Calculated properties

amorphous Be0.7Ga0.3O1.15 on GaN was studied in dielectric-dependent PBE0 (remark: a learned potential made the glass), where its calculated insulator gap equals 6.481 eV.

Within dielectric-dependent PBE0, amorphous Hf0.7La0.3O1.35N0.34 on GaN (remark: a learned potential made the glass) is found to have a calculated insulator gap of 4.382 eV.

the a-Al2Mg2O5–InSb interface was studied in dielectric-dependent PBE0 (remark: a learned potential made the glass; this method failed its lab check), where its calculated insulator gap equals 6.593 eV.

the a-NbO1.82N0.45–GaN interface was studied in dielectric-dependent PBE0 (remark: a learned potential made the glass), where its calculated insulator gap equals 3.741 eV.